m-HfO<sub>2</sub>, barium–barium complex (BaHf–BaHf) / PBE0 / binding energy E<sub>b</sub> (positive if bound) for Ba<sub>Hf</sub>′′ + Ba<sub>Hf</sub>′′ → (Ba<sub>Hf</sub>–Ba<sub>Hf</sub>)′′′′: 0.33 eV
monoclinic ordered Hf<sub>0.5</sub>Zr<sub>0.5</sub>O<sub>2</sub> [Pc, #7], silicon–gallium complex (SiHf–GaHf), alloy with ordered site occupancy / PBE0 / binding energy E<sub>b</sub> (positive if bound) for Ga<sub>Hf</sub>′ + Si<sub>Hf</sub><sup>•</sup> → (Ga<sub>Hf</sub>–Si<sub>Hf</sub>)<sup>×</sup>: 0.71 eV / binding energy E<sub>b</sub> (positive if bound) for Ga<sub>Hf</sub>′ + Si<sub>Hf</sub><sup>×</sup> → (Ga<sub>Hf</sub>–Si<sub>Hf</sub>)′: 0.59 eV
m-ZrO<sub>2</sub>, hydrogen–carbon complex (H<sub>i</sub>–C<sub>O</sub>) / r²SCAN (remark: C_O–H_i(+5) may not be converged; the host may rearrange around C_O(+4)) / binding energy E<sub>b</sub> (positive if bound) for C<sub>O</sub><sup>••••</sup> + H<sub>i</sub><sup>•</sup> → (C<sub>O</sub>–H<sub>i</sub>)<sup>•••••</sup>: -0.28 eV
zinc-blende GaP, vacancy–nitrogen complex (VP–NP) / r²SCAN (remark: N_P–v_P(-3) can rearrange into a lower defect; N_P–v_P can rearrange into a lower defect; v_P(-3) can rearrange into a lower defect; v_P can rearrange into a lower defect; a lower state of v_P(-3) may be missing) / binding energy E<sub>b</sub> (positive if bound) for N<sub>P</sub><sup>×</sup> + V<sub>P</sub>′′′ → (N<sub>P</sub>–V<sub>P</sub>)′′′: 0.38 eV